Computed values

- PtWSe4 (P2/m): vdW-DF-cx enthalpy of formation -0.16 eV/atom
- TiV2Ni9 (R-3m): GGA-PBE enthalpy of formation -0.30 eV/atom
- Cu4GaAl7 (R3m): GGA-PBE (remark: doubtful: it includes the strain energy of another functional's geometry) enthalpy of formation -0.17 eV/atom
- Pb2SSe (P4/mmm): GGA-PBEsol enthalpy of formation -0.55 eV/atom
- Mg2NbGeO6 (R3): GGA-PBE enthalpy of formation -2.32 eV/atom
- Na3LiFe4O8 (P1): r²SCAN (remark: doubtful: it includes the strain energy of another functional's geometry) enthalpy of formation -1.82 eV/atom
- GeBiSbS4 (I-4m2): SevenNet-0 (machine-learned potential) enthalpy of formation -0.18 eV/atom
- Sn2ScTaO6 (P4/mmm): SevenNet-0 (machine-learned potential) enthalpy of formation -2.26 eV/atom
- SnWS2Se2 (P3m1): rVV10 enthalpy of formation -0.31 eV/atom
- PbSnSTe (P4/mmm): r²SCAN enthalpy of formation -0.35 eV/atom
- AuIn3 (I4/mmm): RPBE+D3 (remark: doubtful: it includes the strain energy of another functional's geometry) enthalpy of formation -0.01 eV/atom
- CrNbTe4 (Cmmm): GGA-PBE (remark: doubtful: it includes the strain energy of another functional's geometry) enthalpy of formation -0.13 eV/atom
- ZrReS3Te (P3m1): GGA-PBE (remark: doubtful: it includes the strain energy of another functional's geometry) enthalpy of formation -0.57 eV/atom
- PtCo2NiSi4 (Pm): GGA-PBE enthalpy of formation -0.58 eV/atom
- Zr4CoIr3Sb4 (P-43m): DFT-LDA enthalpy of formation -0.87 eV/atom
- Ga4Cl7 (R-3m): PET-OMAD-S (machine-learned potential) enthalpy of formation -0.93 eV/atom
- RuNiCuAl3 (P4mm): GGA-PBEsol enthalpy of formation -0.55 eV/atom
- Hg3SeTe2 (C222): DFT-LDA (remark: doubtful: it includes the strain energy of another functional's geometry) enthalpy of formation -0.16 eV/atom
- Ta2SiGe (Immm): AM05 enthalpy of formation -0.23 eV/atom
- ScIn3N4 (P3m1): PET-MAD-S 1.6 (machine-learned potential) enthalpy of formation -0.57 eV/atom
- SrZrO3 (Cmcm): GGA-PBE enthalpy of formation -3.42 eV/atom [observed: SrZrO3 (Pnma): formation enthalpy -422.6 kcal/mol (298 K)]
- LaB3C3 (R3m): PET-OMat-S (machine-learned potential) (remark: doubtful: it relaxed to a cell whose proportions differ from the given one's by over 8%) enthalpy of formation -0.12 eV/atom
- Mg2SSe (P6_3mc): GGA-PBEsol enthalpy of formation -1.31 eV/atom
- TaRuN2 (P-6): GGA-PBE (remark: doubtful: it includes the strain energy of another functional's geometry) enthalpy of formation -0.28 eV/atom
- Mg4As2Te (P-6m2): PBEsol+SOC enthalpy of formation -0.42 eV/atom
- V2CoIrSi8 (R3m): PET-OMat-S (machine-learned potential) enthalpy of formation -0.28 eV/atom
- Tb8MnTl3 (P63mc): GGA-PBE enthalpy of formation -0.20 eV/atom
- NaFeF3 (Cmcm): PBE+U enthalpy of formation -2.75 eV/atom
- NiAs-type NiBi (P63/mmc): MACE-MPA-0 (machine-learned potential) enthalpy of formation -0.04 eV/atom [observed: formation enthalpy -7.8 kJ/mol]
- TaSi3Ge4 (Amm2): LAK (remark: doubtful: it includes the strain energy of another functional's geometry) enthalpy of formation 0.41 eV/atom
- NaCl-type ZrS: GGA-PBE enthalpy of formation -1.44 eV/atom
- BaSrHf2O6 (P4/mmm): r²SCAN (remark: doubtful: it includes the strain energy of another functional's geometry) enthalpy of formation -3.71 eV/atom